Crystal; Space group; System; Functional; Remark; Result
Bi2Ca2O5; P21/c, #14; Bi vacancy; HSE06; By its imaginary polar vibration the perfect crystal would distort at 0 K, and these numbers are for the undistorted form; "transition level above valence band (-1/-3) 1.03 eV; transition level below conduction band (-1/-3) 1.86 eV"
TiGeO4; Cmmm, #65; native Ti interstitial; r2SCAN with HSE06 band edges; further charges may be stable; "unpaired electrons (charge +4) 0.00; unpaired electrons (charge +3) 1"
Sn2Zn2Sb3As; C2, #5; (001) surface plane, outermost layer a half layer of Sb, subsurface Zn, from the bulk band edges; HSE06; -; ionization potential 4.63 eV
AuNi2Y2; Cmmm, #65; (110) surface plane, outermost layer Y, subsurface Ni; r²SCAN; -; surface energy 1.53 J/m2